Si0.5Ge0.5(100)-(2×1), with one Cl on each dimer atom, N atom (bonded to 2 H and C, and to Si of the surface; donating 2 H bonds to Cl) of intact adsorbed aniline, coverage 0.82 per nm²
functional: HSE06 ΔSCF on r²SCAN+rVV10 geometries
remark: not checked against measurements; one random arrangement of the alloy
N 1s binding energy shift relative to N bonded to 2 H and C in gas-phase aniline: 1.00 eV

Zn solute at the hcp Ru (21-31) twin boundary, substituting for Ru, 3.21 solute atoms per nm²
functional: LAK + Landauer transport
remark: the same calculation in r2SCAN missed its lab check on pure metals' clean boundaries; may not be converged
segregation-induced change in GB specific resistance: 0.128 fΩ m²
ASR (area-specific resistance): 0.906 fΩ m²
mean electron reflectivity: 57.9 %
Landauer–Büttiker conductance per unit area: 0.6388 ×10¹⁵ S/m²

wurtzite AlN (P63mc), As-on-Al substitution (As_Al), charge -1, 1 unpaired electron, no free-carrier scattering, 1e20 defects/cm³, averaged over directions
functional: PBEsol (partly with r²SCAN force constants) + T-matrix and Boltzmann transport
remark: the same calculation in r2SCAN missed its lab check on dopants that give free carriers; leaves out scattering by the defect's spin or reorientation; from a small supercell, whose images affect the defect strongly
lattice thermal conductivity at room temperature with defect scattering from the mass difference only: 168 W/m-K

the gas-phase protolysis TiHI3 + H2 → TiH2I2 + HI
functional: CCSD(T)//ωB97X-D3(BJ)
remark: the same calculation in ωB97M-V missed its lab check on transition metals' reaction enthalpies
298 K reaction enthalpy: 191.0 kJ mol⁻¹